Calculated properties

RbPdF3 in Pm-3m, at T = 300 K
functional: DFT-r2SCAN
heat-carrier mean free path (median): 2.9 nm
median speed of heat-carrying phonons: 2.1 km/s
median lifetime of the phonons responsible for heat conduction: 1.5 ps

BiMnWO6 in Cc, at T = 600 K
functional: r²SCAN+U
heat-carrier mean free path (median): 5.1 nm
median speed of heat-carrying phonons: 1.9 km/s
median lifetime of the phonons responsible for heat conduction: 2.6 ps

YbIn2Se4 in Cccm, at 300 K
functional: r²SCAN+rVV10
heat-carrier mean free path (median): 14 nm
median speed of heat-carrying phonons: 1.6 km/s
median lifetime of the phonons responsible for heat conduction: 8.0 ps

Na2TiOS2 in P21/c, at 300 K
functional: DFT-r2SCAN
heat-carrier mean free path (median): 12 nm
median speed of heat-carrying phonons: 2.5 km/s
median lifetime of the phonons responsible for heat conduction: 4.7 ps

alpha-SrTa2O6, at T = 600 K
functional: DFT-r2SCAN
heat-carrier mean free path (median): 7.7 nm
median speed of heat-carrying phonons: 2.6 km/s
median lifetime of the phonons responsible for heat conduction: 3.1 ps

SrGa2S4 in Cccm, at 600 K
functional: DFT-r2SCAN
heat-carrier mean free path (median): 12 nm
median speed of heat-carrying phonons: 2.5 km/s
median lifetime of the phonons responsible for heat conduction: 4.9 ps

Cu2HgGeTeS3 in Cm, at T = 300 K
functional: DFT-r2SCAN
heat-carrier mean free path (median): 42 nm
median speed of heat-carrying phonons: 1.7 km/s
median lifetime of the phonons responsible for heat conduction: 18 ps

Cs3Sc2Cl9 in R-3c, at T = 300 K
functional: r²SCAN+rVV10
heat-carrier mean free path (median): 9.5 nm
median speed of heat-carrying phonons: 1.7 km/s
median lifetime of the phonons responsible for heat conduction: 5.3 ps

BiMnS2Br in C2/m, at T = 300 K
functional: DFT-r2SCAN
heat-carrier mean free path (median): 14 nm
median speed of heat-carrying phonons: 1.7 km/s
median lifetime of the phonons responsible for heat conduction: 8.1 ps

Cd3SeS2 in Fdd2, at T = 300 K
functional: r²SCAN+rVV10
heat-carrier mean free path (median): 110 nm
median speed of heat-carrying phonons: 1.8 km/s
median lifetime of the phonons responsible for heat conduction: 60 ps

Cu4Al in P213, at 600 K
functional: DFT-r2SCAN
heat-carrier mean free path (median): 9.2 nm
median speed of heat-carrying phonons: 2.5 km/s
median lifetime of the phonons responsible for heat conduction: 2.9 ps

PtSiS in Pca21, at 600 K
functional: DFT-r2SCAN
heat-carrier mean free path (median): 87 nm
median speed of heat-carrying phonons: 2.8 km/s
median lifetime of the phonons responsible for heat conduction: 30 ps

Sc2S3 in C2/m, at T = 600 K
functional: DFT-r2SCAN
heat-carrier mean free path (median): 14 nm
median speed of heat-carrying phonons: 3.3 km/s
median lifetime of the phonons responsible for heat conduction: 3.8 ps

CaSb4Te7 in P-3m1, at T = 300 K
functional: r²SCAN+rVV10
heat-carrier mean free path (median): 11 nm
median speed of heat-carrying phonons: 1.3 km/s
median lifetime of the phonons responsible for heat conduction: 9.4 ps

CsGdZnSe3 in Cmcm, at T = 300 K
functional: r²SCAN+rVV10
heat-carrier mean free path (median): 15 nm
median speed of heat-carrying phonons: 1.5 km/s
median lifetime of the phonons responsible for heat conduction: 11 ps

Ho2Te4O11 in C2/c, at T = 300 K
functional: DFT-r2SCAN
heat-carrier mean free path (median): 33 nm
median speed of heat-carrying phonons: 2.4 km/s
median lifetime of the phonons responsible for heat conduction: 13 ps